With PET-MAD-S 1.6 (machine-learned potential), we obtain for tetragonal SrCsH2F in No. 123 (under an applied pressure of 0.5 GPa) a volume of 21.9 Å³/atom.
With vdW-DF-cx, we obtain for hexagonal GaNiTi in No. 189 (under biaxial strain of -1% in the (10-10) plane) a calculated band gap of 0.00 eV.
Calculations on NiBi2 in C2/m (at 1.5 GPa) with PBEsol yield a lowest optical phonon at the zone centre (negative if imaginary) of 59.79 cm⁻¹.
Calculations on orthorhombic TeSeO4 in No. 26 with PBEsol (remark: doubtful: it includes the strain energy of another functional's geometry) yield an energy of mixing from SeO2 and TeO2 in the Pmc21 structure of -10.20 meV/atom.
With PET-MAD-S 1.6 (machine-learned potential), we obtain for tetragonal ordered Mg0.5Cd0.5GeP2 in No. 82 an elastic constant C44 of 45.56 GPa, a Poisson's ratio (Hill average) of 0.290, a longitudinal speed of sound in a polycrystal of 5.472 km/s, a transverse speed of sound in a polycrystal of 2.977 km/s and an elastic Debye temperature of 351.1 K.
With SCAN0, we obtain for orthorhombic ordered Ga0.5Al0.5As0.5Sb0.5 in No. 26 a calculated band gap of 1.65 eV.
Calculations on Cu2Sb-type AlMnGe in No. 129 (uniaxial strain ε = +1% along [001]) with r2SCAN-L yield a net moment of 0.72 μB/atom. When unstrained AlMnGe (Cu2Sb type, P4/nmm) is measured, the saturation moment per atom is 0.567 μB (spontaneous moment).
Calculations on Pb2NH in P-3m1 with RPA@r2SCAN yield an energy of formation of 0.62 eV/atom.
Calculations on monoclinic ordered Mg0.5Cd0.5Se0.5Te0.5 in No. 9 with TASK yield a mean electron mass of 0.23 m_e.
With r2SCAN, we obtain for SrNiCu2 in R-3m a volume of 19.0 Å³/atom.
Calculations on rhombohedral AuPtLaAg in No. 160 with BEEF-vdW yield a density of states within about 0.2 eV of the Fermi level of 0.330 states/eV per atom and a mean Fermi velocity of 6.459 10⁵ m/s.
With r2SCAN, we obtain for Ti2Te3 in R-3m a net moment of 0.40 μB/atom.
With PBEsol, we obtain for rhombohedral Al3PtLa2 in No. 166 a density of states within about 0.2 eV of the Fermi level of 0.556 states/eV per atom, a shear modulus (Hill average) of 43.42 GPa, a Young's modulus (Hill average) of 112.3 GPa, an elastic constant C11 of 146.7 GPa, an elastic constant C12 of 54.52 GPa and an elastic constant C13 of 67.50 GPa.
Calculations on tetragonal Sc4P3Se in No. 139 with r2SCAN yield a phonon-limited resistivity at 300 K of 15.0 μΩ cm.
Calculations on 4H-SnS2 (+5.4% shear deformation between [0001] and [1-100]) with HSE06+D3 yield a mean distance to the nearest neighbour of 2.554 Å, a shortest distance from Sn to its first shell of neighbours of 2.553 Å and a longest distance from Sn to its first shell of neighbours of 2.562 Å.
With BEEF-vdW, we obtain for tetragonal InZn3Zr4 in No. 123 a volume of 19.7 Å³/atom.
Calculations on tetragonal Al3Ag2Ta in No. 99 with MS-B86bl yield a calculated band gap of 0.00 eV.
With PET-OMAD-S (machine-learned potential), we obtain for trigonal Pb7Ge9 in No. 156 an elastic constant C44 of 12.83 GPa, a Poisson's ratio (Hill average) of 0.343, a longitudinal speed of sound in a polycrystal of 2.906 km/s, a transverse speed of sound in a polycrystal of 1.419 km/s and an elastic Debye temperature of 152.0 K.
With HSE06, we obtain for Hg2AgAlTe4 in I-42m a calculated smallest direct gap of 0.910 eV.
With r2SCAN, we obtain for orthorhombic Ge2Si in No. 44 (uniaxial [001] strain of -4.5%, laterally clamped) a calculated smallest direct gap of 1.052 eV.
Calculations on tetragonal CuNaC2 in No. 123 (under biaxial strain of -2% in the (110) plane) with r2SCAN (remark: doubtful) yield a mean electronic relative permittivity of 4.776 and a long-wavelength refractive index (mean over directions) of 2.185.
With HISS, we obtain for hexagonal AlPtHf in No. 194 a density of states within about 0.2 eV of the Fermi level of 0.556 states/eV per atom.
Calculations on cubic double perovskite TaScBa2O6 with mBEEF yield a volume of 14.1 Å³/atom.
With PBEsol, we obtain for trigonal AuHfTi in No. 164 (same cell size and shape as TiNbAu) a calculated band gap of 0.00 eV.